Computed values

Al7N2P5 (space group I-4m2), on the lattice of Ga7N2P5 by PBEsol (remark: doubtful) → imaginary refractive index (589 nm) 0.217
V2MoSn (space group Ama2, #40) by PBEsol → volume per atom 15 A^3/atom
SrPd5 (space group F-43m, #216) by PBEsol → unit cell dimension a 7.485 Å, ρ 9.817 g cm⁻³, mean nearest-neighbour distance 2.789 Å [measured: SrPd5 (Cu5Ca type, P6/mmm): density = 9.266 g/cm³]
Au2CuSn (space group P4/mmm) by PBEsol → volume per atom 17 A^3/atom